Simulation summary

(112̄0)-oriented Co₃Ni surface (R3̄m), 7.3-Å-thick slab
functional: r2SCAN
E_vac − EF: 4.40 eV

Ti2NbC2N (I4mm), (100) surface, 9.2 Å film
functional: optB88-vdW
E_vac − EF: 3.84 eV

(100)-oriented TiPd₇ surface (I4/mmm), 9.7-Å-thick slab
functional: HSE06
E_vac − EF: 4.76 eV

(100)-oriented RuRh₂Pt surface (I4/mmm), 5.7-Å-thick slab
functional: PBEsol
E_vac − EF: 5.15 eV

(110)-oriented half-Heusler HfRuSb surface, 8.8-Å-thick slab
functional: HSE06
E_vac − EF: 3.99 eV

(010)-oriented Ag₂PdO₂ surface (Immm), 9.0-Å-thick slab
functional: PBEsol
E_vac − EF: 5.33 eV

(100)-oriented Zr₂TiN surface (Immm), 8.2-Å-thick slab
functional: HSE06
E_vac − EF: 2.73 eV

NbMo₄, (010)-oriented film, approximately 9 Å thick, {110} in cubic notation, with rhenium replacing the outermost molybdenum
functional: HSE06
E_vac − EF: 4.87 eV

(0001)-oriented TiZn₆ surface (R3̄m), 6.9-Å-thick slab
functional: BEEF-vdW
E_vac − EF: 4.21 eV

(100)-oriented LaRh₂P₂ surface (P4/nmm), 12.5-Å-thick slab
functional: vdW-DF3-opt2
E_vac − EF: 4.13 eV

(010)-oriented Ba₂CaTaO₆ surface (C2/m), 11.9-Å-thick slab
functional: WC
E_vac − EF: 5.35 eV

UCuAs2 (P4/nmm), (100) surface, 3.9 Å film
functional: HSE06
remark: doubtful
E_vac − EF: 5.26 eV

(110)-oriented SrCaAuAg surface (F4̄3m), 10.5-Å-thick slab
functional: HSE06
E_vac − EF: 2.52 eV

(100)-oriented La₂Al₂Ge surface (Cmcm), 8.2-Å-thick slab
functional: r2SCAN
remark: doubtful: the cells may differ in a second way, such as a distortion that only some of them made, so their differences needn't come from the stated change
E_vac − EF: 3.20 eV

Hf₂In₅, (100)-oriented film, thickness t ≈ 10 Å
functional: LDA
E_vac − EF: 4.04 eV

Mg₃Pt₇, (100)-oriented film, around 14 Å thick, {110} surface in the parent cubic setting
functional: MS1
E_vac − EF: 4.16 eV

(101̄0)-oriented La₃ZnIn₂ surface (P3̄m1), 4.7-Å-thick slab
functional: HSE06
E_vac − EF: 2.97 eV

(001)-oriented Pd₂Cu surface (I4/mmm), 11.0-Å-thick slab
functional: PBEsol
E_vac − EF: 5.24 eV

(112̄0)-oriented Hf₄SbAs₂P surface (P6̄m2), 5.6-Å-thick slab
functional: r2SCAN+rVV10
E_vac − EF: 4.24 eV

(100)-oriented Zr₃Ta₂C₅ surface (C2/m), 4.7-Å-thick slab
functional: PBEsol
E_vac − EF: 4.69 eV

TaPd2, (001) film, about 12 Å thick, with Ni for the outermost Pd
functional: PBEsol
E_vac − EF: 5.23 eV

(112̄0)-oriented Mn₄AlC₂As surface (P6̄m2), 4.4-Å-thick slab
functional: HISS
remark: doubtful
E_vac − EF: 4.43 eV

(010)-oriented Y₂NiGe₆ surface (Amm2), 7.9-Å-thick slab
functional: r2SCAN+SOC
E_vac − EF: 4.21 eV

Fe5WSi4, (110) film, about 8 Å thick (on the ordered crystal's own axes), with Co for the outermost Fe
functional: PBEsol
E_vac − EF: 4.91 eV

LaZrPd₂, (110)-oriented film, ~7 Å thick, indexed on the ordered crystal's axes, outermost La replaced by Lu
functional: PBEsol
E_vac − EF: 3.65 eV

(110)-oriented IrCoGe₂ surface (Fm3̄m), 4.2-Å-thick slab
functional: LDA
E_vac − EF: 5.14 eV

(100)-oriented MoNi₈ surface (I4/mmm), 7.4-Å-thick slab
functional: HISS
remark: doubtful
E_vac − EF: 4.42 eV

(110)-oriented TiTa₄Mo₅ surface (P4/mmm), 6.8-Å-thick slab
functional: r2SCAN
E_vac − EF: 4.75 eV

(110)-oriented CrMoAs₂ surface (Pmc2₁), 14.5-Å-thick slab
functional: PBEsol
remark: doubtful
E_vac − EF: 4.88 eV

(100)-oriented Y₅SiSe₅ surface (C2/m), 12.1-Å-thick slab
functional: HSE06
remark: doubtful
E_vac − EF: 3.25 eV

(010)-oriented NbCo surface (Pnma), 4.0-Å-thick slab
functional: r2SCAN
E_vac − EF: 4.49 eV

Ba2Ag (Pnma), (010) surface, 4.8 Å film
functional: r2SCAN
E_vac − EF: 2.27 eV